Calculated properties

Q: What does DFT (r2SCAN) give for monoclinic Sn3Ge5Si4C4 (#8)?
A: The mean Ge NN distance is 2.399 angstrom and the mean Sn NN distance is 2.380 angstrom.

Task: estimate the DFT (r2SCAN) result for monoclinic SnGe2Si7C2 (#8).
Answer: mean Ge NN distance 2.181 angstrom and mean Sn NN distance 2.204 angstrom